{"compound": "KNbTe2", "space_group": "P-6m2, No. 187", "method": "r2SCAN+rVV10", "formation energy [eV atom⁻¹]": -0.78}